Computed values

crystal  space group  case  method  remark  ΔEf [eV]
Hf4TaC3N2  #8  neutral N(C) (next to 5 Hf and 1 Ta), 30-atom supercell, elemental reference states  PBEsol  -  -1.5
VBr2I  Cmcm  neutral V vacancy, 32-atom cell, from the pure elements  rVV10  -  2.5
Mn2Au9Ag  #123  neutral V(Mn), 24-atom supercell, elemental reference states  SOGGA  not the ground state; doubtful: it includes the strain energy of another functional's geometry  0.7
Mg2Pd3Cu3  #47  neutral V(Cu) (next to 4 Cu, 4 Mg and 4 Pd), 32-atom supercell, elemental reference states  PET-OMAD-S (machine-learned potential)  -  0.8
Zr4SnC2Se  P-6m2  neutral Zr vacancy (site 2 of 2), 32-atom cell, from the pure elements  optB86b-vdW  doubtful: it includes the strain energy of another functional's geometry  4.6
MgTa3Fe8  P3m1  neutral Ta vacancy (next to 12 Fe and 4 Ta), 36-atom cell, from the pure elements  PET-OMat-S (machine-learned potential)  -  3.1
Mg4Zn3  #191  neutral V(Zn), 42-atom supercell, Zn-rich conditions  rev-vdW-DF2  doubtful: it includes the strain energy of another functional's geometry  0.4
LaIrZn11  #2  neutral V(Zn) (next to 1 Ir, 1 La and 12 Zn), 26-atom supercell, elemental reference states  HSE06  doubtful: it includes the strain energy of another functional's geometry  1.2
TaMnIrRh  #119  neutral Mn(Rh), 32-atom supercell, elemental reference states  r2SCAN  doubtful: it relaxed to a cell whose proportions differ from the given one's by over 8%  1.3
Ca3Au2Zn9  #12  neutral V(Ca) (next to 2 Au and 14 Zn), 28-atom supercell, elemental reference states  HSE06  doubtful: it includes the strain energy of another functional's geometry  2.3
Nb5Cr  Cmmm  neutral H interstitial, 24-atom cell, Cr-rich  r2SCAN+rVV10  doubtful: it includes the strain energy of another functional's geometry  -0.5
Ta3Nb3AsP5  #8  neutral P(Ta) (site 1 of 3), 36-atom supercell, elemental reference states  MS-B86bl  doubtful: it includes the strain energy of another functional's geometry  4.1
Sn3Sb4  #215  neutral Sb(i), 28-atom supercell, Sb-rich conditions  optB88-vdW  -  1.7
VTa2NbC4  I-4m2  neutral V-on-Ta antisite (site 1 of 2), 32-atom cell, from the pure elements  r2SCAN+SOC  -  0.4
Fe4Pt5  #139  neutral V(Fe), 27-atom supercell, Pt-rich conditions  PBEsol  -  1.3
Ba2ScTaO6  P4/mmm  neutral Ba vacancy, 30-atom cell, from the pure elements  r2SCAN  -  9.1